Computed values

Formula	Symmetry	System	experimental value	Theory	Result
Cs2AgPBr6	Fm-3m, cubic	-	-	HSE06	volume per atom 32.3 Å^3/atom
Cd5ZnSe6	P3m1, trigonal	-	-	PET-OMat-S (machine-learned potential)	volume per atom 28.8 Å^3/atom
NbTa2W3	P-3m1, trigonal	-	-	WC	near-Fermi-level density of states (DOS, window half-width ≈ 0.2 eV) 0.750 states/eV per atom
Sr2FeH6	Fm-3m, cubic	-	-	GGA-PBEsol	theoretical density 3.974 g/cc; nearest-neighbor distance averaged over all atoms 1.827 Å; lattice parameter along the a axis 7.346 Å; average distance from the Sr site to its 12 nearest neighbors 2.607 Å
rubidium azide	P4/mmm, tetragonal	at the lattice parameters of CsN3	-	TPSS	calculated E_gap 4.00 eV
BeTe	P42/mnm	-1% uniaxial strain along [110]	unstrained BeTe (zinc blende, F-43m): smallest direct gap = 4.1 eV (300 K, optical reflection)	HSE06	calculated minimum direct band gap 2.829 eV
Ag2W3Mo3O16	C2	-	-	SevenNet-l3i5 (machine-learned potential)	lowest optical-branch frequency at the BZ center (negative for an imaginary mode) 28.20 1/cm
Ba2GeO4	Pnma	-	-	HSE06	highest Gamma-point phonon wavenumber of the calculated cell 779.1 1/cm